HfTi2Sn (Cmcm)
functional: DFT-r2SCAN
rigidity modulus: 69 GPa
elastic modulus (E): 172 GPa

Ag2HgGeO4 (Fmm2)
functional: DFT-r2SCAN
mass density: 7.50 g cm⁻³
energy relative to competing phases: 70 meV per atom
Fermi-level density of states: 0.05 per eV per atom

anilite Cu$_{7}$S$_{4}$
functional: DFT-r2SCAN
E$_{f}$: -0.24 eV atom⁻¹

MgZn$_{2}$Se$_{3}$ (Cc, No. 9)
functional: r2SCANh
remark: without LO-TO splitting
highest Γ-point phonon frequency: 300 1/cm

Mg6Cu16Si7-type Hf$_{6}$Ni$_{16}$Ge$_{7}$
functional: r2SCAN, from the optical spectrum
free-carrier plasma energy: 2.20 eV

NaMn$_{2}$(PO$_{4}$)(P$_{2}$O$_{7}$) (C2/c, No. 15)
functional: DFT-r2SCAN
mass density: 3.39 g cm⁻³
energy relative to competing phases: 15 meV per atom
cohesive energy per atom: 5.20 eV atom⁻¹

Ba2CaTeO6 (Fm-3m), (100) surface
functional: DFT-r2SCAN
surface energy σ: 1.18 J/m²

BaGa2GeSe6 (P1)
functional: r2SCAN, harmonic
maximum phonon frequency (r2SCAN): 300 1/cm
minimum r2SCAN phonon frequency at cell-doubling zone-boundary points (negative if imaginary): 22 1/cm
high-to-low edge ratio of the lowest-lying vibrational band gap at the r2SCAN level (1 if no gap opens): 1.32
volumetric heat capacity at 298 K in the harmonic approximation (r2SCAN): 1.436 MJ/(m³·K)